Crystal  Method  Remark  log10 of the forward rate coefficient in s⁻¹ at 200 °C  log10 of the forward rate coefficient in s⁻¹ at 300 °C  log10 of the forward rate coefficient in s⁻¹ at 400 °C  300 °C reverse rate constant per site at unit coverages, log10(k/s⁻¹)
loss of one H atom from adsorbed CH₃CCCCH₃ to the Mo(110) surface, leaving CH₃CCCCH₂* and H*  harmonic transition-state theory on optB88-vdW//rev-vdW-DF2  the same calculation in rev-vdW-DF2 missed its lab check on barriers  7.0  8.0  8.8  6.4